Computed values

1. Ba6SSe3Te2 (space group C2/m), -1.6% biaxial strain in the (100) plane: PET-OMat-S+D3(BJ) (machine-learned potential) energy relative to the unstrained structure 6.119 meV/atom, mean biaxial stress (tension positive) -1.704 GPa
2. Ni8Zn (space group I4/mmm, no. 139), -2% [110] uniaxial strain: PET-OMat-S (machine-learned potential) energy relative to the unstrained structure 1.781 meV/atom, σ (uniaxial, tension positive) -2.510 GPa
3. PtNi2Cu3 (space group Amm2, no. 38), shear strain of +1.12% between the [001] and [100] directions: EAM (force field) energy relative to the unstrained structure 0.202 meV/atom, shear component of the stress tensor 0.500 GPa
4. Pt5CuP (space group P4/mmm, no. 123), (001) plane strained biaxially by -1.5%: PET-MAD-S 1.6 (machine-learned potential) energy relative to the unstrained structure 7.280 meV/atom, mean biaxial stress (tension positive) -5.387 GPa
5. ordered Ga0.75Al0.25P0.25As0.75 (space group Pmm2, no. 25), -1.5% [100] uniaxial strain: PET-OMat-S (machine-learned potential) energy relative to the unstrained structure 1.781 meV/atom, σ (uniaxial, tension positive) -1.669 GPa
6. Cu2CdSiSe2Te2 (space group Fmm2, no. 42), (100) plane strained biaxially by -1.5%: PET-OMAD-S (machine-learned potential) energy relative to the unstrained structure 3.281 meV/atom, mean biaxial stress (tension positive) -1.439 GPa
7. ordered In0.5Ga0.25Al0.25N (space group Amm2, no. 38), -0.5% [100] uniaxial strain: PET-OMat-S+D3(BJ) (machine-learned potential) energy relative to the unstrained structure 0.216 meV/atom, σ (uniaxial, tension positive) -1.056 GPa
8. ordered In0.75Ga0.25As0.5Sb0.5 (space group Pmm2, no. 25), (001) plane strained biaxially by +1.5%: r²SCAN energy relative to the unstrained structure 3.017 meV/atom, mean biaxial stress (tension positive) 1.072 GPa
9. LaSeF (space group P63/mmc), +2% biaxial strain in the (0001) plane, other dimensions held: PET-OMat-S (machine-learned potential) energy relative to the unstrained structure 10.97 meV/atom, mean biaxial stress (tension positive) 3.885 GPa
10. ordered Ti4Sn0.5Ge0.5N2O (space group Imm2, no. 44), (001)-plane biaxial strain: -3.6%, cell clamped out of plane: PET-MAD-S 1.6 (machine-learned potential) energy relative to the unstrained structure 41.51 meV/atom, mean biaxial stress (tension positive) -17.41 GPa
11. Ta3Ru3Pd2 (space group Pmmm, no. 47), (100) plane strained biaxially by -2.25%: PET-OMat-S (machine-learned potential) energy relative to the unstrained structure 18.40 meV/atom, mean biaxial stress (tension positive) -8.543 GPa
12. Co4ZnSi3 (space group R3), -1.6% biaxial strain in the (0001) plane: r²SCAN (remark: doubtful) energy relative to the unstrained structure 7.892 meV/atom